Computed values

| formula | system | theory | remark | log10 of the rate constant (s⁻¹) from the adsorbed state at 25 °C | log10 of the rate constant (s⁻¹) from the adsorbed state at 250 °C | log10 of the rate constant (s⁻¹) from the adsorbed state at 600 °C |
|---|---|---|---|---|---|---|
| amorphous SiO$_{2}$ (4.1 OH/nm²) | etch step (*O)2Si(OH)2 + HF(g) → (*O)SiF(OH)2 + *OH (HF breaking the Si-O back bond), initial d(Si–O) = 1.60, 1.63, 1.64, 1.64 Å at one Si site, 1.45 nm² supercell | transition-state theory on ωB97M-V//r²SCAN+rVV10 | r2SCAN+rVV10 missed its lab check on barriers; one patch of a glass that a learned potential made; one site of one small amorphous model; the surface is metastable, as it has a lower form | -6.5 | 1.6 | 6.0 |